1. N1 Zr1 [#225], under equibiaxial tensile strain in the (110) plane, relaxed along the normal: r2SCAN meta-GGA (remark: past the first instability in r2SCAN) in-plane normal stress in the [001] direction at the highest stress (tensile positive, compressive negative) 38.4 GPa, normal stress σ acting in the plane at 90° to [001], at the highest point of the stress-strain curve (σ > 0 in tension) 64.7 GPa, shortest Zr–N bond length at peak stress among bonds present in the unstrained crystal 2.51 angstrom, maximum Zr–N bond length at peak stress (bonds as defined in the unstrained crystal) 2.89 angstrom